Computed values

According to r2SCAN+rVV10 shifted to the HSE06 gap, orthorhombic LiBaDyTe3 (Cmcm) has a refractive index na at 589 nm of 3.20, a b-axis refractive index at 589 nm of 2.89 and a real part of the refractive index for E ∥ c at 589 nm of 2.93.

According to r2SCAN+rVV10 shifted to the HSE06 gap, monoclinic C10H16O5 (P21) has a n(589 nm) at 20° from c of 1.60, a refractive index n at 21° from [100] (λ = 589 nm) of 1.66 and a b-axis refractive index at 589 nm of 1.66.